Formula	Symmetry	Case	Theory	Remark	Surface energy γ [J/m2]
CeCoC2	Cc	(010) surface, 13.0 Å film	r²SCAN+rVV10	doubtful: it includes the strain energy of another functional's geometry	1.72
U2SbN2	I4/mmm	(100) surface, 3.8 Å film	DFT-r2SCAN	doubtful: it includes the strain energy of another functional's geometry	1.42
Y4Ga2O (yttrium gallium oxide)	I4/mmm	(100) surface, 9.0-Å-thick slab	DFT-r2SCAN	doubtful: the cells may differ in a second way, such as a distortion that only some of them made, so their differences needn't come from the stated change	1.14
SrCaSb (strontium calcium antimonide)	I4/mmm	(100) surface, 9.7-Å-thick slab	DFT-r2SCAN	-	0.68
In2AlN2As	Imm2	(100) surface, 5.5-Å-thick slab	SevenNet-0 (machine-learned potential)	-	0.64
AgSn intermetallic	I4/m	(101) surface, 8.9-Å-thick slab	HSE12s	doubtful: it includes the strain energy of another functional's geometry	0.46
CaNiRuGe2	I-4m2	(100) surface, 4.0 Å film	optB86b-vdW	doubtful: it includes the strain energy of another functional's geometry	1.57
Cs2TiBr5I	I4mm	(100) surface, 15.3-Å-thick slab	DFT-PBEsol	-	0.09